rhombohedral FeSnB$_{2}$O$_{6}$ (#148) by r2SCAN+U -> formation energy -2.3 eV/atom
trigonal K₂TiTeO₆ (P-31c, #163) by r2SCAN+rVV10 -> density 4.00 g/cm³, energy above competing phases 5 meV/atom, cohesive energy 4.80 eV/atom
hexagonal In$_{2}$SrAs$_{2}$ (10-10) (#194) by RPBE (remark: relaxed again to a volume 8% larger than its try's) -> adsorption energy of C by RPBE 4.70 eV
Sr5Nb4O15 (P-3c1), neutral O vacancy by DFT-r2SCAN -> change of the net moment by a vacancy 0.17 μB
rhombohedral Sn$_{4}$Ti$_{6}$Hf (#166) by DFT-r2SCAN -> calculated band gap 0.0 eV
triclinic V(SO$_{4}$)$_{2}$ (vanadium(IV) sulfate) (#1) by r2SCAN+U (remark: the magnetic order is undecided) -> largest atomic moment 0.85 μB, magnetisation 0.08 T, lead of parallel spins over the best other order 1 meV per magnetic atom
hexagonal cadmium sulfide, N interstitial defect by the study of a defect in DD-RSH-CAM (with r2SCAN+rVV10's lattice and size correction) -> defect's donor level by DD-RSH-CAM, below the conduction-band bottom 0.91 eV, defect's acceptor level by DD-RSH-CAM, above the valence-band top 2.61 eV, defect's deepest level by DD-RSH-CAM, from the nearer band edge 0.91 eV
La3SbN2 (Pmmn), (001) surface by DFT-r2SCAN -> surface energy 0.7 J/m2